- trivalent Si center back-bonded to two N atoms and one O atom near the Si(001)/Si2N2O interface, 3.5 Å into the amorphous Si2N2O from interface 1, total charge 0, reaction: Si-H + H2O → Si-OH + H2: HSE (remark: one path at one site in one model; not checked against measurements) reactant-state energy measured from the neutral passivated site and a gas-phase H2O molecule at infinite separation 0.29 eV, saddle-point energy measured from the neutral passivated site and a gas-phase H2O molecule at infinite separation 2.00 eV, energy of the final state with respect to the neutral passivated site alone and a free H2O molecule 0.21 eV
- near-interface Ge dangling bond with three O back-bonds at GeO2/Ge(001), 3.7 Å into the amorphous GeO2 from interface 2, total charge 0, reaction: Ge-H + H2O → Ge-OH + H2: r²SCAN (remark: one path at one site in one model; not checked against measurements) reactant-state energy measured from the neutral passivated site and a gas-phase H2O molecule at infinite separation -0.56 eV, saddle-point energy measured from the neutral passivated site and a gas-phase H2O molecule at infinite separation 1.65 eV
- a Si dangling bond (backed by two Si and one O) near the interface of HfO2/SiO2 on Si(001), 0.6 Å into the Si from interface 1, the upper (001) face of Si against SiO2, total charge 0, reaction: Si-F + H2O → Si-OH + HF: HSE (remark: one path at one site in one model; not checked against measurements) reactant-state energy measured from the neutral passivated site and a gas-phase H2O molecule at infinite separation 1.22 eV, saddle-point energy measured from the neutral passivated site and a gas-phase H2O molecule at infinite separation 2.49 eV, energy of the final state with respect to the neutral passivated site alone and a free H2O molecule -0.37 eV
- trivalent Si center back-bonded to two N atoms and one O atom near the Si(001)/Si4O5N2 interface, 4.1 Å into the amorphous Si4O5N2 from interface 1, total charge 0, reaction: Si-H + H2O → Si-OH + H2: HSE (remark: one path at one site in one model; an end point may not be fully relaxed; not checked against measurements) reactant-state energy measured from the neutral passivated site and a gas-phase H2O molecule at infinite separation -0.05 eV, saddle-point energy measured from the neutral passivated site and a gas-phase H2O molecule at infinite separation 0.02 eV, energy of the final state with respect to the neutral passivated site alone and a free H2O molecule -1.94 eV
- threefold-coordinated Si with back bonds to one Ge, one O and one Si near the interface of HfO2/SiO2 on Si-strained Si0.75Ge0.25(001), 0.6 Å into the Si0.75Ge0.25 from interface 1, the upper (001) face of Si0.75Ge0.25 against SiO2, total charge 0, reaction: Si-H + H2O → Si-OH + H2: r2SCAN+rVV10 (remark: one path at one site in one model; not checked against measurements) reactant-state energy measured from the neutral passivated site and a gas-phase H2O molecule at infinite separation -1.84 eV, saddle-point energy measured from the neutral passivated site and a gas-phase H2O molecule at infinite separation 1.48 eV
- Si dangling bond back-bonded to three O atoms near the interface of SiO2 on Si0.75Ge0.25(001) strained to Si, 3.6 Å into the amorphous SiO2 from interface 2, total charge 0, reaction: Si-Cl + H2O → Si-OH + HCl: r2SCAN+rVV10 (remark: one path at one site in one model; the reactants have a lower arrangement; not checked against measurements) reactant-state energy measured from the neutral passivated site and a gas-phase H2O molecule at infinite separation -0.35 eV